Calculated properties

## alpha-quartz SiO2, interstitial hydrogen atom adjacent to an aluminum substitutional on silicon (H_i–Al_Si), charge -1, spin 1/2, about C1 symmetry, nucleus: O with 1 Si at 1.57 Å and 1 Al at 1.73 Å, 2.24 Å from the atom with the most spin
HSE06 results
remark: this charge is never the stable one
isotropic part of the ¹⁷O hyperfine tensor: -44.8 MHz
electron–nuclear dipolar coupling constant T for ¹⁷O (A∥ = A_iso + 2T): -5.68 MHz
¹⁷O NQCC: -3.74 MHz
EFG asymmetry parameter η: 0.18
atomic spin population (Voronoi partitioning): 0.033 electrons
PAW-sphere s spin population of the atom: 0.005 electrons